formula, symmetry, method, mean distance from the Ca site to its 2 nearest neighbours [Å]
CaH4O2Br2, C2/m, PBEsol, 2.289